DFT results

crystal & space group & system & functional & result \\
\hline
CaV$_2$O$_5$ & C2/c, No. 15 & - & r²SCAN & V/N 12 Å3/atom \\
AgMnCl3 & R3c & element: Mn & PBEsol+U+V (U and V by linear response) & maximum local magnetic moment (PBEsol+U+V) 4.48 μB \\
Ba$_2$NiIrO$_6$ & C2/m, No. 12 & - & r2SCAN+U & decomposition energy (negative if stable) 18 meV/atom \\
TiTaMoO$_6$ & P$\bar{3}$1m, No. 162 & - & r2SCAN+U & ΔH$_f$ -2.9 eV/atom \\
KRh2P2 & I4/mmm & - & GGA-PBE & total magnetic moment per atom 0.0 μB per atom \\
Pm2Ac3AsS3 & P3m1 & - & r2SCAN+rVV10 & density ρ 7.18 g/cc; decomposition energy (negative if stable) 38 meV/atom; density of states at the Fermi level 0.44 per eV per atom \\
LaSi2 & P42/mmc & - & r²SCAN & V/N 22 Å3/atom \\
MgV3O6 & R3 & - & r2SCAN+rVV10 & density ρ 4.63 g/cc; cohesion energy 6.14 eV/atom; density of states at the Fermi level 0.601 per eV per atom \\